Q: What does HSE06 on r2SCAN geometries give for an O atom (of a hydroxyl; neighbours Ga at 1.88 Å (which has 5 O), Ga at 2.09 Å (5 O); H at 0.990 Å; 0.99 Å from the defect) at interstitial H (charge -1; as a hydroxyl; nearest metals Zn at 2.3 Å, Ga at 2.3 Å, Ga at 2.4 Å, Ga at 2.7 Å and Ga at 3.0 Å) in non-crystalline Ga-Zn oxide of metal composition Ga:Zn = 5:1 (remark: such values missed their lab check; a learned potential made the glass; metals trap two of the electrons; includes a lasting rearrangement of the glass; the sign means little, as η is near 1)?
A: The C_Q(¹⁷O) is -5.49 MHz and the electric-field-gradient (EFG) asymmetry η is 0.98.

Q: What does r2SCAN+rVV10//rev-vdW-DF2 give for surface decomposition of CH3CH2C* to CH3CHC* + H* on the Si termination of Mo5Si3(110) (remark: not checked against measurements)?
A: The ΔE of reaction with adsorbates at infinite separation is -0.03 eV.

Q: What does r2SCAN+rVV10//rev-vdW-DF2 give for the reaction NiCp2(g) + 10 H2O2(g) → Ni(s) + 10 CO2(g) + 15 H2(g) (remark: this method missed its lab check, putting depositions too far uphill)?
A: The electronic reaction energy ΔE_r is -27.12 eV, the Δ_rG at 200 °C, p_i = 1 bar for every gas is -37.53 eV, the Δ_rG at 300 °C, p_i = 1 bar for every gas is -39.12 eV and the Δ_rG at 400 °C, p_i = 1 bar for every gas is -40.74 eV.

Task: estimate the PBEsol ΔSCF on HSE06 geometries result for an added O atom (bonded to 1 H at 0.96 Å and 1 Si at 1.63 Å with an angle of 123°; 0.9 Å into the amorphous SiO2 from the Si/SiO2 interface at the channel's lower face) at a Si dangling bond (backed by two Si and one O) with added OH (charge 0; 0.7 Å into the amorphous SiO2 from the Si/SiO2 interface at the channel's lower face) in a stack of La-doped HfO2/SiO2 bilayer on the Si(001) substrate (remark: atoms' shifts narrowly missed their lab check; one small model of the interface).
Answer: ΔBE of O 1s (reference: mean line inside the a-SiO2 on top of the channel, defect absent) -0.55 eV, ΔE_IS(O 1s) relative to the mean line in defect-free amorphous SiO2 on the channel's upper face -0.32 eV and final-state effect on the O 1s core-level shift relative to the mean O 1s line of pristine amorphous SiO2 on the channel's upper face -0.23 eV

Task: estimate the harmonic transition-state theory on RPBE//rev-vdW-DF2 result for the reaction HfCp2* + H* → Hf(Cp)* + CpH* on Hf/N-terminated HfN(100) (remark: only an estimate, as no saddle converged).
Answer: log10 of the forward rate coefficient in s⁻¹ per surface site at 200 °C, for unit coverages of the reactants -15.1, log10 of the forward rate coefficient in s⁻¹ per surface site at 300 °C, for unit coverages of the reactants -10.1, log10 of the forward rate coefficient in s⁻¹ per surface site at 400 °C, for unit coverages of the reactants -6.6 and lg(k_rev/s⁻¹) at 300 °C, site-normalised, unit coverages -4.8

Task: estimate the RPBE//rev-vdW-DF2 result for the reaction Ru(CH2CHCHCH2)(PhEt)* → Ru(CH2CHCHCH)(PhEt)* + H* on Ru(10-15) precovered with 11.8 H per nm² (1.69 nm² cell, PhEt: ethylbenzene) (remark: the barrier may be too low, as DFT didn't follow the whole path; it binds differently on the clean surface).
Answer: E_TS(covered) − E_TS(clean), both relative to the gas phase 1.61 eV

Task: estimate the r²SCAN result for Ca_Hf-F_i in monoclinic hafnium oxide (P21/c) (net spin 1 μB at charge -2 and 0 μB at charge -3, in a metastable form at charge -3) (remark: one charge is never the lowest (negative U); the host also self-traps holes; from an extrapolated curve; such barriers missed their lab check, and real ones can be far lower).
Answer: classical hole trapping barrier from configuration-coordinate potential energy curves, defect charge -3 before capture 0.02 eV and hole capture barrier from Marcus theory (initial charge state -3) 0.00 eV

Q: What does rev-vdW-DF2//r2SCAN+rVV10 give for the ligand transfer F* + SiBr4 → Br* + SiFBr3, which hands Br to a top Al atom (originally bonded to 4 F and 2 O) on amorphous AlOF (1.39 nm² cell) (remark: r2SCAN+rVV10 missed its lab check on barriers; a lower path may exist; includes a rearrangement after desorption; one site of one small amorphous model; the barrier may be largely the molecule's release from another site; the starting site has a lower form)?
A: The max_(i<j) (E_j − E_i) along the reaction path, including desorption is 1.42 eV.

Task: estimate the HSE06 on r2SCAN geometries result for the B PKA in boron nitride (BN) (hexagonal BN structure, bonded to 3 N, 192-atom cell at 0 K, at r2SCAN+rVV10's lattice, kicked along [0.37 -1 0.63 0.62], 58° from pointing at a bonded neighbour, on a line that passes 0.6 Å from the N atom 4.1 Å ahead, one trajectory after a recoil of 39.1 eV) (remark: not checked against measurements).
Answer: max. PE over trajectory frames (perfect lattice taken as zero) 32.56 eV

Q: What does LAK on r2SCAN geometries give for an O atom (bonded to 1 In and 3 Zn; 3.39 Å from the defect) at an O vacancy (charge 0; the missing O was bonded to 1 In and 3 Zn; nearest metals Zn at 1.7 Å, Zn at 1.8 Å, In at 2.2 Å, Zn at 2.7 Å and In at 3.0 Å) in non-crystalline In-Zn oxide of metal composition In:Zn = 1:2 (remark: such values missed their lab check; a learned potential made the glass; it may ionize in a larger cell; includes a lasting rearrangement of the glass; the sign means little, as η is near 1)?
A: The C_Q(¹⁷O) is 1.94 MHz.

Q: What does rev-vdW-DF2 give for an ordered monolayer of the sulfonic acid C10H5F17O3S (R-SO3H → RSO3* + H*, R = 1H,1H,2H,2H-perfluorodecyl, H* on a surface anion) on pristine (101) face of TiO2 in the anatase structure (2.58 molecules per nm², 1 per cell) (remark: not checked against measurements)?
A: The energy of reaction per attached molecule starting from the unfunctionalised substrate and the gas (negative if downhill) is -2.45 eV and the monolayer formation energy per unit area from the uncoated surface and the gas (negative if favourable) is -6.3 eV/nm².

Q: What does PBE0-D3(BJ)/SMD//B3LYP-D4 give for the scission of the Si-N bond of Si(NH2)3-NH2 (a Si3N4 model cluster) by OH⁻ in aqueous solution (2 further explicit waters, etchant at 1 mol/L, associative path) (remark: this method missed its lab check)?
A: The Gibbs free energy of the reactant complex relative to the separated reactants at 25 °C is 22.8 kJ mol⁻¹, the first transition-state free energy with respect to infinitely separated reactants (silicon–oxygen bond formation and hydrogen transfer, 25 °C) is 74.8 kJ mol⁻¹, the Gibbs free energy of the first intermediate (adduct) relative to the separated reactants at 25 °C is 42.5 kJ mol⁻¹, the G_rel of intermediate 2 (adduct, 25 °C, reference: reactants at infinite separation) is 28.5 kJ mol⁻¹, the Gibbs energy ΔG of the Si–N bond-breaking transition state TS3 at 25 °C referenced to infinitely separated reactants is 36.6 kJ mol⁻¹ and the free energy of the product complex with respect to the isolated reactants at 25 °C is -30.5 kJ mol⁻¹.